First-principles data

- TiMo6 (space group Fmmm), (001) surface, 15.4 Å film: r²SCAN nearest-neighbor distance averaged over all atoms 2.672 Å, slab thickness between the outermost nuclei 13.12 Å, smallest interatomic separation 2.635 Å
- rhombohedral Cl6RbW(11-20) (space group R-3m, No. 166), 9.5 Å slab: r²SCAN nearest-neighbor distance averaged over all atoms 2.461 Å, slab thickness between the outermost nuclei 8.150 Å, smallest interatomic separation 2.311 Å